DFT results

compound  space group  method  remark  energy relative to the Pnc2 order [meV/atom]
MnZnF4  P2_12_12  r2SCANh  doubtful: it includes the strain energy of another functional's geometry  1.659